First-principles data

With r²SCAN+SOC, we obtain for conduction electrons in monoclinic SiP2O7 a Seebeck coefficient at 900 K (doping 1e+18 per cm³) of -556 μV/K, a Seebeck coefficient at 900 K (doping 1e+19 per cm³) of -358 μV/K and a Seebeck coefficient at 900 K (doping 1e+20 per cm³) of -172 μV/K.